Calculated properties

With r2SCAN, we obtain for the Ga2WHf2(100) surface (space group P4/mbm) (3.4 Å film) a density of states within about 0.2 eV of the Fermi energy of 1.077 states/eV per atom. Calculations on a substitutional Se impurity at the N site (Se_{N}) in epsilon-Co3N (1 in 6) with PBEsol yield a density of states within about 0.4 eV of the Fermi energy of 1.275 states/eV per atom, a spin polarisation in the vicinity of the Fermi level of -47.59 %, a total magnetization of the cell of 15.85 Bohr magnetons and a maximum local spin moment of 0.943 Bohr magnetons. With rVV10, we obtain for a neutral S vacancy (site 3 of 6) in Nb2Pt3S6Se4 (space group P3m1) (45-atom cell, from the pure elements) an energy of formation of 1.87 eV. With PBEsol, we obtain for a substitutional Co impurity at the Pt site (Co_{Pt}) in Zn3Pt (space group Pm-3m) (1 in 8) a density of states within about 0.4 eV of the Fermi energy of 0.360 states/eV per atom. Calculations on In substituting for Ga (10-fold site) in YRuGa3 (space group Pm-3m) (1 in 18) with PET-OMAD-S (machine-learned potential) yield a substitution energy of 0.65 eV. Calculations on Ga2Ag7Au2 (space group C2/m) with PET-MAD-S 1.6 (machine-learned potential) yield an enthalpy of formation of 0.00 eV/atom. Calculations on a (010) film of GdSi (about 8 Å thick, with Zr for the outermost Gd) with HSE06 yield a density of states within about 0.2 eV of the Fermi energy of 0.273 states/eV per atom, a spin polarisation in the vicinity of the Fermi level of 24.32 % and a maximum local spin moment of 7.117 Bohr magnetons. With rev-vdW-DF2, we obtain for a (100) film of CaK2Br4 (about 12 Å thick (on the ordered crystal's own axes), with Cl for the outermost Br) an EA of 1.98 eV. Calculations on In3Sr5 (space group Fmmm) with HISS yield a density of states within about 0.4 eV of the Fermi energy of 0.742 states/eV per atom. Calculations on the BiPd8Pt2(100) surface (space group C2/m) (20.7 Å film) with PBEsol yield a density of states within about 0.2 eV of the Fermi energy of 1.296 states/eV per atom. Calculations on the (100) surface of Ca2Ti2SnO8 (space group C2/m) (10.4 Å film) with HSE06 yield a calculated minimum vertical band gap of 4.190 eV. Calculations on CoFeSi (space group P-3m1) with PBEsol yield a magnetic moment per atom of 0.92 μB per atom. Calculations on the CdMgSSe(100) surface (space group Pmn2_1) (6.2 Å film) with HSEsol yield an E_vac − E_VBM of 6.57 eV. Calculations on a sheet of Hf5Se6Te4 with LDA yield a vacuum work function of 5.13 eV. With r2SCAN, we obtain for a substitutional Na impurity at the K site (Na_{K}) in K3B6O10Br (space group R3m) (1 in 6) a substitution energy of 0.45 eV. With r²SCAN+SOC, we obtain for a neutral missing Ti atom (V_{Ti}) (site 2 of 3) in MoTi7C4 (space group R3m) (24-atom cell, from the pure elements) an energy of formation of 4.34 eV.